Calculated properties

Crystal & Symmetry & Theory & Calculated min. direct gap [eV] \\
\hline
Br2 H1 Tl1 & I4/mcm, no. 140 & DFT-LDA & 2.418 \\